DFT results

HSE03 predicts that a (001)-oriented film of VPd (~12 Å thick, outermost Pd replaced by Ni) has a work function Φ of 5.0 eV.
HSE gives the (001) surface of Mg2LaY2 (Cmcm) (11.0 Å film) a work function Φ of 3.3 eV.
vdW-DF-C09 gives Co4Ni (110) (I4/m) (3.9 Å thick) a work function Φ of 3.9 eV.
DFT-LDA gives ZrPd2Cu (100) (Pmmn) (9.1 Å thick) a work function Φ of 4.7 eV.
DFT-LDA predicts that a (11-20)-oriented film of Fe6Co (parent-cubic {321} orientation, thickness of about 10 Å, with replacement of the outermost iron by ruthenium) has a work function Φ of 4.8 eV.
BEEF-vdW predicts that MoRh2Cu (100) (I4/mmm) (5.8 Å thick) has a work function Φ of 5.0 eV.
r²SCAN gives V2TaNb2C5 (110) (C2/m) (11.6 Å thick) a work function Φ of 4.2 eV.
GGA-PBEsol gives Pt5Au4 (110) (I4/mmm) (12.0 Å thick) a work function Φ of 5.6 eV.
SOGGA gives a (110)-oriented film of Sr3MgIn2 (~9 Å thick, outermost In replaced by Al) a work function Φ of 3.1 eV.
HSE gives a (0001)-oriented film of CoPd (parent-cubic {111} orientation, thickness of about 8 Å, with replacement of the outermost palladium by ruthenium) (remark: doubtful) a work function Φ of 5.1 eV.
DFT-LDA predicts that the (110) surface of Au2GaSb (I-42d) (6.4 Å film) (remark: doubtful: the cell's symmetry or starting geometry may have kept it from a lower structure) has a work function Φ of 4.8 eV.
r²SCAN gives CoPt4 (110) (I4/m) (12.9 Å thick) a work function Φ of 5.2 eV.
HSE predicts that ordered Hf0.8Zr0.2C (001) (I4/m) (9.2 Å thick) (remark: doubtful) has a work function Φ of 4.0 eV.
HSE gives FeCo8Ni3 (10-10) (P-31m) (11.1 Å thick) (remark: doubtful: the run may have ended in a false, metastable or unconverged electronic or spin state) a work function Φ of 4.2 eV.
TM gives BaRu2BP (100) (I4mm) (6.0 Å thick) a work function Φ of 3.7 eV.
r²SCAN gives the (100) surface of SrAuBi2 (P4/nmm) (4.7 Å film) a work function Φ of 3.8 eV.
GGA-PBEsol predicts that HfNbMn2 (110) (P4/mmm) (4.3 Å thick) has a work function Φ of 4.2 eV.
DFT-LDA gives Y3AuAl3Si2 (10-10) (P-62m) (6.0 Å thick) a work function Φ of 3.2 eV.
HSE predicts that Hf3Mn2Ir (110) (P4/mmm) (8.9 Å thick) has a work function Φ of 4.3 eV.
r²SCAN+rVV10 gives Co3Sn4 (0001) (R-3m) (8.8 Å thick) a work function Φ of 4.2 eV.
vdW-DF3-opt1 gives Ca5ZnPb3 (11-20) (P6_3/mcm) (9.4 Å thick) a work function Φ of 3.6 eV.
r²SCAN gives the (101) surface of Nb5WMo4 (P4/mmm) (6.3 Å film) a work function Φ of 3.7 eV.
r²SCAN gives EuIrSn2 (010) (Cmcm) (5.5 Å thick) a work function Φ of 3.2 eV.
vdW-DF-cx gives ordered Mg0.5Zn0.5Hf2 (110) (P4/mmm) (8.9 Å thick) a work function Φ of 3.5 eV.
DFT-LDA predicts that the (001) surface of VMo11 (Immm) (19.8 Å film) has a work function Φ of 4.4 eV.
r²SCAN+rVV10 predicts that a 2D slab of V3S2 (I4/mmm) (2 monolayers) has a work function Φ of 4.4 eV.
GGA-PBEsol predicts that a (001) film of Ba3Ag2Sn2 (about 8 Å thick (on the ordered crystal's own axes), with Pb for the outermost Sn) has a work function Φ of 2.8 eV.
HSE gives the (100) surface of HfTaC2 (P4/nmm) (4.8 Å film) a work function Φ of 3.8 eV.
r²SCAN+rVV10 gives V4Al5 (001) (I4/mmm) (7.1 Å thick) a work function Φ of 4.5 eV.
r²SCAN gives Y4CTe2 (001) (C2/m) (14.6 Å thick) a work function Φ of 2.7 eV.
r²SCAN predicts that a (100) film of FeSb2O6 (about 9 Å thick, with Se for the outermost O) has a work function Φ of 5.4 eV.
HSE gives Ni3Ge4 (001) (C2/m) (4.7 Å thick) a work function Φ of 4.5 eV.